Computed values

* ZrRuB (space group Pmma): DFT-r2SCAN volume 13 A^3/atom
* Ba₆Sc₆RhPd₂₄Zn₈ (space group Pm3̄m): a learned potential, on a structure that the potential relaxed and DFT didn't mean atomic volume of the structure optimised with a machine-learned potential and not with DFT 18.94 A^3/atom, E_f (MLIP energy and geometry, not DFT-relaxed) -0.680 eV atom⁻¹, MLP-predicted formation energy with respect to competing phases for a structure relaxed by the MLP only, without DFT 113 meV per atom
* ordered ZnSe₀.₈₇₅S₀.₁₂₅ (space group F4̄3m): DFT-r2SCAN shear modulus 31 GPa, Young's modulus 80 GPa
* spinel ZnGa2O4 (space group Fd-3m): G₀W₀@r²SCAN computed QP gap at the G0W0 level 5.06 eV
* Ag15CuNbP15N32 (space group P1): r²SCANh magnetic moment per atom 0.0 μB per atom
* Mg₂NbN₃ (space group C2/c): DFT-HSE06 computed direct band gap 3.09 eV, bandgap calculated with spin–orbit coupling (SOC) 2.38 eV, mass per unit volume 4.17 g cm⁻³, E_hull (compound itself excluded from the hull) -131 meV per atom
* Rb7LiPb8O12 (space group P1): DFT-r2SCAN enthalpy of formation -1.4 eV atom⁻¹
* TlSr₄O₅ (space group I4/m): DFT-r2SCAN computed band gap Eg 0.0 eV
* Hg₂CdTe₂Se (space group Cmc2₁): DFT-HSE06 computed direct band gap 0.48 eV
* Ba₂InAlO₅ (space group P6₃/mmc): DFT-HSE06 magnetic moment per atom 0.0 μB per atom
* Ta₃Ni₄Be₂Si₂(121) (space group Immm), no spin: DFT-r2SCAN electron work function 4.7 eV
* BiGeSe₂I (space group C2/m): r²SCAN+D4 mass per unit volume 6.45 g cm⁻³, E_hull (compound itself excluded from the hull) 59 meV per atom
* ordered Ge₀.₁₂₅Si₀.₈₇₅ (space group P2₁): DFT-HSE06 computed band gap Eg 1.5 eV
* Mg4SnGe11Se24 (space group R3): r²SCAN+rVV10 mass per unit volume 5.01 g cm⁻³, E_hull (compound itself excluded from the hull) 39 meV per atom, E_coh per atom 3.51 eV atom⁻¹
* Nb₅Ge₃ (space group I4/mcm): DFT-r2SCAN volume 17 A^3/atom
* Li₃FeN₂ (space group Ibam): DFT-r2SCAN compression modulus 94 GPa
* ordered Ba₀.₅Ca₀.₅F₂ (space group I4₁/amd): r²SCAN+U magnetic moment per atom 0.0 μB per atom
* Ni3SnN (space group Pm-3m): DFT-r2SCAN enthalpy of formation 0.0 eV atom⁻¹
* LaHfSiB₃O₁₀ (space group Pc), ion: Cu, by: interstitial, directions: 1: HSE06 (on a learned potential's structures, which DFT didn't relax again where its forces were small, with any size correction from that potential's own relaxations, and in HSE06's lattice) Em (Cu_i, lowest-barrier path, HSE06) 2.86 eV
* LiCu₂AsS₄ (space group I4̄2m): the study of doping limits (r²SCAN, against HSE06's band edges) p-type doping limit above the VBM -0.38 eV, n-type dopability limit below the conduction-band minimum (CBM) 0.66 eV
* full-Heusler Co₂MnSb(210): DFT-r2SCAN surface energy γ 1.8 J m-2
* Cr₂(TeO₃)₃(0001) (space group P3̄c1): DFT-r2SCAN ionization potential (IP) 4.2 eV
* Ti₅C₄N (space group I4/m): DFT-r2SCAN mass per unit volume 5.01 g cm⁻³, E_hull (compound itself excluded from the hull) -8 meV per atom, E_coh per atom 7.07 eV atom⁻¹, DOS at the Fermi level 0.19 per eV per atom
* CuMg₁₂Ni₄ScO₁₈ (space group P4/nmm): r²SCAN+U volume 9 A^3/atom